{"formula": "Hg3Li", "sg": "P63/mmc", "case": "neutral Hg vacancy, 24-atom cell, Li-rich", "xc": "PBE", "E_f [eV]": 0.10}
{"formula": "platinum digermanide", "sg": "Pnnm, orthorhombic", "case": "neutral platinum monovacancy, 24-atom cell, Ge-rich", "xc": "revPBE", "remark": "doubtful: it includes the strain energy of another functional's geometry", "E_f [eV]": 1.07}
{"formula": "HfTiO4", "sg": "P21/m", "case": "neutral H interstitial, 24-atom cell, from the pure elements", "xc": "SevenNet-l3i5 (machine-learned potential)", "remark": "doubtful: it relaxed to a cell whose proportions differ from the given one's by over 8%", "E_f [eV]": 0.81}
{"formula": "TaTiSi4", "sg": "Amm2, orthorhombic", "case": "neutral tantalum-on-titanium antisite, 30-atom cell, from the pure elements", "xc": "r²SCAN", "E_f [eV]": 0.99}
{"formula": "ordered Be5Hf0.5Zr0.5", "sg": "P6/mmm, hexagonal", "case": "neutral beryllium monovacancy (site 3 of 3), 36-atom cell, from the pure elements", "xc": "r²SCAN+SOC", "remark": "doubtful: it includes the strain energy of another functional's geometry", "E_f [eV]": 2.69}
{"formula": "silica", "sg": "C2, monoclinic", "case": "neutral oxygen monovacancy (site 2 of 5), 36-atom cell, O-rich", "xc": "r²SCAN", "E_f [eV]": 5.91}
{"formula": "AlGa2InAs4", "sg": "R3m, rhombohedral", "case": "neutral indium monovacancy, 32-atom cell, from the pure elements", "xc": "PET-OMat-S+D3(BJ) (machine-learned potential)", "E_f [eV]": 2.52}
{"formula": "AlGaAsSb", "sg": "Pmm2, orthorhombic", "case": "neutral arsenic-on-gallium antisite, 32-atom cell, from the pure elements", "xc": "PBE+D3(BJ)", "remark": "doubtful: it includes the strain energy of another functional's geometry", "E_f [eV]": 1.36}
{"formula": "monoclinic LaTaO4", "sg": "P21/c", "case": "neutral O vacancy (site 3 of 4), 24-atom cell, from the pure elements", "xc": "r²SCAN", "E_f [eV]": 6.79}
{"formula": "ordered Hf0.25Ti0.75O2", "sg": "Pm, monoclinic", "case": "neutral oxygen monovacancy (site 5 of 8), 24-atom cell, from the pure elements", "xc": "WC", "remark": "doubtful: it includes the strain energy of another functional's geometry", "E_f [eV]": 5.80}
{"formula": "ordered ZnS0.4Te0.6", "sg": "Cm, monoclinic", "case": "neutral zinc monovacancy (site 2 of 5), 30-atom cell, from the pure elements", "xc": "PBE", "remark": "doubtful: it includes the strain energy of another functional's geometry", "E_f [eV]": 1.34}
{"formula": "Zr3C2", "sg": "R-3c, rhombohedral", "case": "neutral carbon self-interstitial, 30-atom cell, C-rich", "xc": "LDA", "remark": "doubtful: it includes the strain energy of another functional's geometry", "E_f [eV]": -1.75}